Computed values

| Formula | Symmetry | Theory | Volume [Å^3/atom] |
|---|---|---|---|
| Nb2TiO7 | P1, triclinic | HSE | 13.2 |
| W2Ta2Na3RbO12 | R-3m, rhombohedral | r²SCAN | 12.2 |
| GaInPt2Ta2 | P-4m2, tetragonal | r²SCAN | 19.1 |
| TmZr2Pt2AgSn3 | P3m1 | r²SCAN+rVV10 | 22.2 |
| PdCu6Zn | Fm-3m | r²SCAN | 12.2 |
| HfCoAs | F-43m | r²SCAN | 16.0 |
| AlGa2Lu | Cmcm, orthorhombic | r²SCAN | 18.3 |
| ordered SiTe0.5S1.5 | P21, monoclinic | r²SCAN+rVV10 | 26.6 |